PBEsol+DMFT gives Al10CuCoW4 (P4/mmm) a largest lasting moment of a d shell in the paramagnet of 1.102 μB and a largest instantaneous moment of a d shell of 1.647 μB.
PBEsol+DMFT predicts that Cd replacing Ti (Cd_{Ti}) in Cr3Si-type PtTi3 (16.7% Cd) has a largest lasting moment of a d shell in the paramagnet of 0.319 μB and a largest instantaneous moment of a d shell of 1.669 μB.
PBEsol+DMFT gives Ti4GeC2Bi (P-6m2) a largest lasting moment of a d shell in the paramagnet of 0.086 μB, a largest instantaneous moment of a d shell of 1.586 μB and a mass enhancement of the quasiparticles of 1.120.
PBEsol+DMFT predicts that VSr3Si2O8 (P-3m1) has a largest lasting moment of a d shell in the paramagnet of 2.919 μB and a largest instantaneous moment of a d shell of 2.995 μB.